Simulation summary

DFT-HSE06 gives RbBS3 (P21/c) a calculated band gap of 3.47 eV.